Computed values

With GGA-PBE, we obtain for a neutral O vacancy (next to 1 Ge, 1 O, 1 Si and 1 Sn) in SnGe2SiO8 (Cmm2) (24-atom cell) a mean outward shift of the defect site's first shell of neighbours of -0.213 Å and a largest shift of a host atom of 0.767 Å.